When the initial uptake of HfCl4 after the inhibitor 3-hexyne (100 Pa; a layer with a one-molecule gap in each cell wherever it stays) on Cu(111) (bare) versus SiOCH, represented by methylated amorphous SiO2 with 2.8 Si–CH3 and 1.4 OH per nm² (precursor at 10 Pa) is calculated with transition-state theory on rev-vdW-DF2//r²SCAN+rVV10 (no better than guessing on published processes) (remark: this method missed its lab check on sticking probabilities; first steps on ideal surfaces, not a film's selectivity; one patch of a glass that a learned potential made; the limits are for a further step that takes 1 s or no time; the slab may have a lower form; this approach missed its lab check on selectivity), the lower bound on the base-10 logarithm of the uptake rate on Cu(111) relative to SiOCH at 150 °C is -7.3, the lower bound on the base-10 logarithm of the uptake rate on Cu(111) relative to SiOCH at 350 °C is -8.7, the upper bound for the uptake rate on Cu(111) relative to that on SiOCH, as log10, at 150 °C is 1.5 and the upper bound for the uptake rate on Cu(111) relative to that on SiOCH, as log10, at 350 °C is 2.3.